First-principles data

| Formula | Symmetry | Case | Functional | Calculated direct gap Eg,dir [eV] |
|---|---|---|---|---|
| InCuSi2O6 | No. 146 | +1% (0001) biaxial strain | GW (G₀W₀@r2SCAN) | 2.298 |
| C2H5Cl | No. 14 | external pressure of 2 GPa | rVV10 | 5.296 |
| Au3YO6 | No. 12 | - | DFT-LDA | 0.968 |
| ordered Ge0.3Si0.7 | No. 8 | - | hybrid DFT (HSE06) | 1.530 |